Simulation summary

crystal & symmetry & case & functional & remark & result & observed \\
\hline
orthorhombic Ca₄FeTaO₈ & Cmmm, no. 65 & - & PBEsol & - & density 5.120 g/cc; nearest-neighbor distance averaged over all atoms 1.998 Å; unit-cell edge length a 5.360 Å; length of lattice vector b 11.92 Å; length of lattice vector c 5.329 Å; average distance from the Ca site to its 9 nearest neighbors 2.586 Å & - \\
monoclinic ZrPt₂NiSi₄ & Pm, no. 6 & - & PET-OMat-S (machine-learned potential) & - & bulk modulus K 142 GPa & - \\
rhombohedral ordered Sc₀.₇₅In₀.₂₅N & R3̄m, no. 166 & - & LDA & - & calculated smallest direct gap 1.546 eV & - \\
orthorhombic ordered In₀.₅Ga₀.₂₅Al₀.₂₅Sb₀.₂₅As₀.₇₅ & Pmm2, no. 25 & +2% [010] uniaxial strain & PBEsol & - & d_max from Sb to its first coordination shell 2.779 Å; average lateral strain -0.547 % & - \\
tetragonal Ca₂TiTaO₆ & I4/m, no. 87 & - & PBE & - & formation energy -3.05 eV/atom & - \\
monoclinic NaO₃Cl & P2₁/m, no. 11 & - & PBEsol & - & formation energy -0.77 eV/atom & NaO3Cl (cubic, P213): formation enthalpy -365.8 kJ/mol \\
hexagonal ordered Sr₀.₅Ca₀.₅Mg₂ & P6₃mc, no. 186 & biaxial ε∥ = -1.5%, (0001) plane & PET-OMat-S (machine-learned potential) & - & strain energy Es 2.428 meV/atom; mean in-plane normal stress in the tension-positive convention -0.917 GPa & - \\
rhombohedral ordered In₀.₅Al₁.₅O₃ & R3, no. 146 & biaxial ε∥ = -1%, (0001) plane & MACE-MPA-0 (machine-learned potential) & - & strain energy Es 2.906 meV/atom; mean in-plane normal stress in the tension-positive convention -4.880 GPa & - \\
Co2WMoO8 & P2 & - & PBEsol & doubtful: it includes the strain energy of another functional's geometry & formation energy -1.64 eV/atom & - \\
monoclinic LiBiCl₄ & C2/m, no. 12 & - & PET-MAD-S 1.6+D3(BJ) (machine-learned potential) & - & formation energy -1.49 eV/atom & - \\
Ba2TiSnO6 & Fm-3m & +1.6% biaxial strain in the (001) plane & r2SCAN & - & V/N 13.7 A^3/atom & - \\
tetragonal CaPbTi₂O₆ & P4/mmm, no. 123 & - & r2SCAN & - & calculated VBM–CBM gap 2.34 eV & - \\
1T-HfS₂ & P3̄m1, no. 164 & biaxial ε∥ = -0.5%, (0001) plane & HSE06 & - & calculated VBM–CBM gap 1.58 eV & unstrained HfS2 (P-3m1): band gap 1.96 eV \\
rhombohedral MgIrP₂ & R3m, no. 160 & at 1 GPa & PBE & - & N(E) within ~0.2 eV of EF 0.489 states/eV per atom; average electron speed at the Fermi level 5.105 10⁵ m/s & - \\
WMoO6 & P4mm & - & HSE06 & - & calculated VBM–CBM gap 1.24 eV & - \\
MnCoCuPb & F-43m & - & MACE-MPA-0 (machine-learned potential) & - & lowest ω_opt(Γ) (< 0 if imaginary) 113.5 1/cm & - \\